Simulation summary

[HSE06 at r2SCAN's lattice] monoclinic HfO2 [P21/c], Si on Hf's site next to interstitial H, charge -1, C1 symmetry, local vibrational mode: the 3rd highest of 6 (remark: its lab check passed, but had no case like this): harmonic wavenumber = 945 cm-1
[PBEsol on HSE06 geometries] diamond cubic Si [No. 227], antimony-nitrogen pair (Sb(Si)–N(i)), charge +1, spin 1/2, about Cs symmetry, nucleus: Si with 3 Si at 2.34 to 2.36 Å and 1 Sb at 2.66 Å, 5.89 Å from the atom with the most spin (remark: sensitive to the k-mesh; the isotropic part lacks core polarization): isotropic ²⁹Si hyperfine coupling a = -62.8 MHz, axial ²⁹Si hyperfine coupling b (A∥ = a + 2b) = -10.6 MHz
[r2SCAN+rVV10//rev-vdW-DF2] Al(CH3)I2(ads) on Al3Ti(110) with Al termination (remark: the same calculation in rev-vdW-DF2 missed its lab check on binding energies; some starts fell apart, so it may be short-lived): harmonic free energy of adsorption at 10 Pa (200 °C) = -0.73 eV, harmonic free energy of adsorption at 10 Pa (300 °C) = -0.46 eV, harmonic free energy of adsorption at 10 Pa (400 °C) = -0.19 eV
[optB88-vdW//rev-vdW-DF2] CuCl adsorbed on Al-terminated θ-CuAl2(001) (remark: the same calculation in rev-vdW-DF2 missed its lab check; some starts fell apart, so it may be short-lived): adsorption energy (negative if bound) = -3.34 eV, formation energy (against Cu(s), HCl(g) and H2(g)) = -1.32 eV
[ωB97M-V/SMD//B3LYP-D4] first intermediate in the aqueous cleavage of the Si-H bond of SiH2(SiH3)-H (a cluster model of silicon) by OH⁻, 3 further explicit waters, etchant at 1 mol/L, associative path; at this point: adduct: Si-H Wiberg bond order (bond to the leaving group) = 0.90, intrinsic atomic orbital charge on the central Si = 0.54 e, intrinsic atomic orbital charge on the leaving H = -0.19 e, Si-O Wiberg bond order (new bond) = 0.35
[HSE06] alpha-Al2O3, oxygen self-interstitial (O(i)), spin-polarized, total moment 1 μB at charge state +1 and 0 μB at charge state 0 (remark: such values missed their lab check): relaxation energy (charge +1, from the geometry of charge 0) = 1.46 eV, Huang Rhys factor (charge +1, from the geometry of charge 0) = 30, effective phonon energy (charge +1, along the +1/0 configuration coordinate) = 40 meV, relaxation energy (charge 0, from the geometry of charge +1) = 1.81 eV, Huang Rhys factor (charge 0, from the geometry of charge +1) = 30, effective phonon energy (charge 0, along the +1/0 configuration coordinate) = 55 meV
[HSE06 (partly with r2SCAN force constants) + T-matrix and Boltzmann transport] 4H-SiC, boron-on-silicon substitution (B(Si)), 4H, hexagonal silicon site, -1 charge state, defect density 1e20 cm⁻³, electron-phonon scattering neglected, isotropic average (remark: the same calculation in r2SCAN missed its lab check on dopants that give free carriers; the defect's scattering is probably a little low): reduction of the lattice thermal conductivity at 300 K = 16 %, added thermal resistivity at 300 K = 0.42 m K/kW
[scalar-relativistic PBE0] an isolated pair of neutral Cs and La atoms, lowest electronic state found, relative to the separate atoms (remark: not checked against measurements): interaction energy (2.4 Å apart) = 2.443 eV, interaction energy (2.6 Å apart) = 0.865 eV, interaction energy (2.8 Å apart) = 0.121 eV, interaction energy (3 Å apart) = -0.236 eV, interaction energy (3.25 Å apart) = -0.466 eV
[HSE06 (relaxed in HSE06)] F on O's site in amorphous In-Ga-Zn oxide (In:Ga:Zn = 3:1:1), at an O site originally bonded to Zn at 2.00 Å, Zn at 2.06 Å, In at 2.12 Å, In at 2.21 Å (remark: a learned potential made the glass; not checked against measurements; one site in one model): reaction energy of filling the O vacancy (negative if favourable) (from ½F2, charge 0 when empty and +1 when filled, Fermi level at the conduction band minimum) = -4.81 eV, reaction energy of filling the O vacancy (negative if favourable) (from ½F2, charge +2 when empty and +1 when filled, Fermi level at the conduction band minimum) = -4.54 eV
[r2SCAN-D4//ωB97X-D3(BJ)] the gas-phase dissociative ionization e⁻ + In(SiCl3)Cl2 → InCl2⁺ + SiCl3 + 2 e⁻ (remark: not checked against measurements): thermochemical threshold energy at 0 K = 10.52 eV
[r2SCAN] S segregated at the Σ3 (112)[1-10] symmetric tilt grain boundary in fcc Ir, 0.72 nm² per solute atom (remark: only its sign was checked against measurements): Rice-Wang change in the work of separation per solute atom (negative if embrittling) (solute at its most stable site on either fracture surface) = -3.94 eV, change in the work of separation per area (solute at its most stable site on either fracture surface) = -0.87 J/m²
[HSE06 ΔSCF on r2SCAN+rVV10 geometries] amorphous SiO2 with 4.1 OH per nm², F atom (bonded to Si of the surface; accepting an H bond from O) of reacted XeF2 (split into FXe (on O) and F (on Si)), coverage 0.69 per nm² (remark: not checked against measurements; one small patch, and a learned potential made the glass; the surface is metastable, as it has a lower form; other products may be lower): core-level F 1s binding-energy shift (relative to F bonded to Xe in gaseous XeF2) = 1.79 eV